compound, symmetry, theory, result
Co3NiSiGe, Pmn2_1, PBEsol+DMFT, largest persistent d-electron local moment in the paramagnet 0.377 μB; maximum instantaneous local moment of a d shell 1.432 μB
Ni6In2N, Fm-3m, PBEsol+DMFT, largest persistent d-electron local moment in the paramagnet 0.071 μB; maximum instantaneous local moment of a d shell 1.025 μB; ratio of the quasiparticle effective mass to the band mass 1.471